HSE06 (relaxed in HSE06) gives the +2 charge state of a peroxide created by self-trapping of holes in a-In-Ga-O (In-to-Ga ratio of 1 to 1) (on atoms at most a few Å from an O site at the VB maximum, starting bond distances to Ga/In/In = 1.85/2.02/2.22 Å) (remark: a learned potential made the glass; not checked against measurements, and a related check on crystals missed; one site in one model) an effective correlation energy U of -1.16 eV.

rev-vdW-DF2//PBE0-D3(BJ) gives the gas-phase reaction CH3C(CH2)OH → CH3C(CH2)O + H a reaction enthalpy at 298 K of 348.2 kJ/mol.

HSE06 + transition-state theory with a kT/h prefactor gives near-interface Ge dangling bond (back bonds: 2 Ge, 1 O) in GeO2 on Ge(001) (0.9 Å into the Ge from interface 1, total charge +1, reaction: Ge-H + H on an anion → bare Ge + H2) (remark: one path at one site in one model; the reactants have a lower arrangement; not checked against measurements) a log10 of the zero-point-corrected forward rate per second (at 125 °C) of 3.3 and a log10 of the zero-point-corrected forward rate per second (at 400 °C) of 7.4.

ωB97M-V//ωB97X-D3(BJ) predicts that the gas-phase dissociation HNsBu2⁺ → CH3CHNHCH(CH3)CH2CH3⁺ + C2H5 (parent molecule: di-sec-butylamine) (remark: not checked against measurements) has a dissociation energy at 0 K of 0.77 eV.